3C-silicon carbide in F-43m, Zn$_{\mathrm{i}}$ defect, defect charge +2, carrier-phonon scattering not included; r2SCAN + T-matrix and Boltzmann transport (remark: this method missed its lab check on dopants that give free carriers; the defect's scattering is probably a little low; may not be converged in the phonon mesh); threshold defect concentration (10% decrease in lattice thermal conductivity κ$_{lat}$, 300 K) 2.7e+18 per cm³; threshold defect concentration (50% decrease in lattice thermal conductivity κ$_{lat}$, 300 K) 5.7e+19 per cm³